Calculated properties

Calculations on a tetragonal Sr2AgZn(110) slab in No. 123 (film 10.9 angstroms in thickness) with OFR2 (remark: doubtful: it includes the strain energy of another functional's geometry) yield a surface energy of 0.57 J/m². With MS1, we obtain for lead substituting for tin in tetragonal PtPd9Sn2 in No. 123 (substituted fraction x = 1/8) a density of states within about 0.4 eV of the Fermi level of 0.917 states/eV per atom. With hybrid DFT (HSE06), we obtain for a rhombohedral VMo2C2(11-20) slab in No. 166 (film 5.9 angstroms in thickness) a work function of 4.04 eV. With DFT (LDA), we obtain for the (001) surface of IrRh in Pmmn (10.8 Å film) a density of states within about 0.2 eV of the Fermi level of 1.234 states/eV per atom. With HISS, we obtain for cubic Nb6CoRh in No. 200 a density of states within about 0.4 eV of the Fermi level of 0.502 states/eV per atom. With HISS, we obtain for trigonal TlCrOsO6 in No. 149 a largest spin moment on one atom of 2.400 μB. Calculations on the (100) surface of LiVF4 in Cmmm (9.6 Å film) with DFT (LDA) yield a magnetic moment of 0.33 μB per atom. With DFT-PBEsol, we obtain for a tetragonal Ta5Mn4Rh(101) slab in No. 123 (film 11.8 angstroms in thickness) (remark: doubtful: two programs disagree under PBEsol) a density of states within about 0.2 eV of the Fermi level of 0.730 states/eV per atom and a largest spin moment on one atom of 3.101 μB. With mBEEF, we obtain for tin substituting for magnesium in orthorhombic MgSc3Au2 in No. 26 (substituted fraction x = 1/4) a density of states within about 0.4 eV of the Fermi level of 0.638 states/eV per atom. With r²SCAN+rVV10, we obtain for a tetragonal ZrTi2V2N5(110) slab in No. 139 (film 8.5 angstroms in thickness) a surface energy of 1.51 J/m². With r²SCAN+rVV10, we obtain for an orthorhombic Rb2Ni3S4(110) slab in No. 69 (film 5.0 angstroms in thickness) (remark: doubtful: the gap is so narrow that the bands may be crossed or inverted) a computed smallest direct gap of 0.128 eV. Calculations on a tetragonal TaW4Mo4(100) slab in No. 139 (film 18.9 angstroms in thickness) with DFT-PBEsol yield a surface energy of 3.96 J/m². With DFT-PBEsol, we obtain for the (311) surface of AuIn2 in Fm-3m (7.9 Å film) a surface energy of 0.86 J/m². With BLYP, we obtain for a tetragonal Ta2Ni3(100) slab in No. 129 (film 6.3 angstroms in thickness) (remark: doubtful: it includes the strain energy of another functional's geometry) a surface energy of 2.46 J/m². Calculations on a neutral Ti vacancy (12-fold site) in Ti6BP2 in P-62m (27-atom cell) with DFT-PBEsol yield a density of states within about 0.4 eV of the Fermi level of 0.675 states/eV per atom. With PET-OMat-S (machine-learned potential), we obtain for a tetragonal MnCo2Ga3(110) slab in No. 123 (film 7.8 angstroms in thickness) a surface energy of 1.39 J/m². With TM, we obtain for a cubic Au(10-10) slab in No. 225 (film 11.1 angstroms in thickness) a work function of 5.04 eV. As measured, Au (Fm-3m) has a work function of 5.1 eV (approximate value). Calculations on a monoclinic In3GaAl2N6(100) slab in No. 5 (film 9.9 angstroms in thickness) with DFT-PBEsol yield a surface energy of 1.83 J/m². Calculations on an orthorhombic Ba4P2O(110) slab in No. 64 (film 16.2 angstroms in thickness) with DFT-PBEsol yield an electron affinity of 1.51 eV. With DFT-PBEsol, we obtain for tetragonal BaBi2 in No. 141 a volume of 35.1 Å³ per atom. With DFT (r2SCAN), we obtain for Co3Ni2Cu5 in P3m1 a density of states within about 0.4 eV of the Fermi level of 0.641 states/eV per atom, a spin polarisation near the Fermi level of -54.01 % and a largest spin moment on one atom of 2.019 μB. Calculations on a tetragonal Ta2VFe(110) slab in No. 123 (film 4.3 angstroms in thickness) with DFT (r2SCAN) (remark: doubtful) yield a work function of 4.43 eV. Calculations on aluminum substituting for zinc in orthorhombic ordered Mg0.25Cd0.25Zn0.5Te in No. 38 (substituted fraction x = 1/8) with DFT (r2SCAN) (remark: doubtful) yield a substitution energy of 1.29 eV. Calculations on monoclinic ordered Al0.125In0.625Ga0.25Te0.5Se0.5 in No. 6 with r²SCAN+D3(BJ) yield a computed band gap of 0.42 eV. With DFT (r2SCAN), we obtain for neutral interstitial hydrogen in pyrite-type PtP2 (24-atom simulation cell, P-rich chemical potentials) a formation energy of 2.13 eV. With DFT-PBEsol, we obtain for orthorhombic Ca2Nb4Ir3Pt in No. 38 a bulk modulus of 153 GPa. With BEEF-vdW, we obtain for a rhombohedral TlAsTe2(11-20) slab in No. 160 (film 6.2 angstroms in thickness) an ionization energy of 4.95 eV. With DFT (r2SCAN), we obtain for a neutral nickel vacancy defect in rhombohedral Ni3Cu3S8 in No. 166 (28-atom simulation cell) a mean outward shift of the defect site's first shell of neighbours of 0.008 Å and a largest shift of a host atom of 0.126 Å. With DFT-PBEsol, we obtain for an orthorhombic CrCoP(010) slab in No. 62 (film 5.2 angstroms in thickness) a surface energy of 2.68 J/m². With r²SCAN+D4, we obtain for an orthorhombic In2BiTe(001) slab in No. 63 (film 15.3 angstroms in thickness) a surface energy of 0.32 J/m². Calculations on lead substituting for thallium in orthorhombic Li2Tl in No. 63 (substituted fraction x = 1/12) with AM05 yield a density of states within about 0.4 eV of the Fermi level of 0.286 states/eV per atom. With optPBE-vdW, we obtain for a tetragonal ScRuNiSi2(100) slab in No. 119 (film 7.7 angstroms in thickness) a density of states within about 0.2 eV of the Fermi level of 0.595 states/eV per atom.